Simulation summary

According to r2SCAN, indium interstitial in amorphous Ta₃₉Al₁₄N₄₇ (seeded in the largest open-volume sites and relaxed, site-averaged) (remark: this method missed its lab check; a learned potential made the glass; other atoms move most in some hops; single hops understate the barrier to diffusion) has a single-hop diffusion barrier, easiest hop of 1.88 eV and a transition-state solution energy for the easiest hop, relative to bulk indium of 4.77 eV.
According to r2SCAN + harmonic transition-state theory, Clᵢ migration in Nb₄N₃ (I4/mmm) (via kick-out of N by Cl, along the slowest diffusion direction, in the (001) plane) (remark: not checked against measurements; the small cell strains the saddle, raising its energy; a lower path may have been missed; most of the impurity would be trapped at vacancies, so a measured diffusivity would be lower) has a log10 diffusivity (m²/s, T = 100 °C) of -61.5, a log10 diffusivity (m²/s, T = 400 °C) of -36.7, a log10 diffusivity (m²/s, T = 800 °C) of -25.2, an effective activation energy of diffusivity, −kB d(ln D)/d(1/T), at 400 °C of 4.12 eV and a common logarithm of the diffusion frequency factor D₀ in m²/s at 400 °C of -5.8.
At the HSE06 level, a Ga-vacancy complex in diamond-cubic Ge (Fd-3m) (energetically preferred configuration in each charge state) (remark: the spin is unsure) shows a relaxation volume in charge state -1 with the Fermi level at the valence band maximum of -11.6 Å3, a V_rel (q = -1, EF = CBM) of -19.8 Å3, a strain derivative of the defect formation energy, dE_f/dε, for biaxial tension in the (001) plane, q = -1, EF at the VBM of 68 meV/%, a lowest slope of formation energy vs. tensile strain among defect orientations, uniaxial stress along [110], charge -1, Fermi level at the valence band maximum of 22 meV/% and a max ∂E_form/∂ε for [110] uniaxial stress, tension positive, maximum taken over orientations, charge state q = -1, εF = VBM of 45 meV/%.
At the RPBE on r2SCAN geometries level, Li at the Al position in OsAl (Pm-3m) (remark: not checked against measurements) shows a heat of solution of lithium (references: bulk Li and bulk Al) of 2.14 eV.
At the optB88-vdW on rev-vdW-DF2 geometries level, an ordered monolayer of the sulfonic acid C10H5F17O3S (R-SO3H → RSO3* + ½ H2, R = 1H,1H,2H,2H-perfluorodecyl) on clean Ag(111) single-crystal surface (Γ = 2.32 molecules nm⁻², 1/cell) (remark: not checked against measurements) shows an energy of reaction per attached molecule starting from the unfunctionalised substrate and the gas (negative if downhill) of -1.94 eV.
At the r2SCAN ΔSCF on r2SCAN+rVV10 geometries level, an O atom (bonded to C, and to Hf of the surface; O-C 1.19 Å, O-surface Hf 2.32 Å) of intact adsorbed CoCp(CO)2 on bare (-111) surface of monoclinic HfO₂ (adsorbed at a surface density of 0.76 × 10¹⁴ per cm²) (remark: not checked against measurements) shows a core-level O 1s binding-energy shift (relative to O bonded to C in gaseous CoCp(CO)2) of -0.84 eV, an initial-state part of the O 1s shift (relative to O bonded to C in gaseous CoCp(CO)2) of 0.54 eV and a final-state (screening) part of the O 1s shift (relative to O bonded to C in gaseous CoCp(CO)2) of -1.38 eV.
According to HSE06, In at the Si position in ZrSiO₄ (I4₁/amd) (remark: a charge may not be stable; the carriers may be the host's own; the host's gap may be too narrow; not checked against measurements) has a (+3/+2) charge transition level above the VBM of 0.29 eV and a (+3/+2) charge transition level below the CBM of 6.17 eV.
At the r2SCAN+rVV10//rev-vdW-DF2 level, the reaction Rh(acac)(cod)* → Rh(cyclo[CCH2CH2CHCHCH2CH2CH])(acac)* + H* on Rh(211) precovered with 5.6 Al per nm² (1.78 nm² cell, acac: acetylacetonate, cod: 1,5-cyclooctadiene) (remark: the same calculation in rev-vdW-DF2 missed its lab check on clean surfaces' barriers; the clean surface was searched harder than the layer; the slab's lower magnetic state isn't used) shows a coverage-induced shift of the transition-state energy from its clean-surface value, both relative to the gas phase of 0.90 eV.